Task: estimate the rVV10 result for GaBiSe (P2₁/m) (in the unit cell of AlBiSe).
Answer: min. optical phonon freq. at Γ (imag. as negative) 37.24 1/cm